| Crystal | Symmetry | Case | Method | DOS near E_F (about ±0.4 eV) [states/eV per atom] |
|---|---|---|---|---|
| HfGe2 | P3212 | Sc substituting for Hf, 1 in 9 | BEEF-vdW | 0.412 |